Simulation summary

## Ir3ZnN in Pm-3m, #221
RPBE results
N(E) within ~0.2 eV of E_F: 0.778 states/eV per atom

## Pt2Ge3 in P-3m1, #164
r²SCAN results
N(E) within ~0.2 eV of E_F: 0.450 states/eV per atom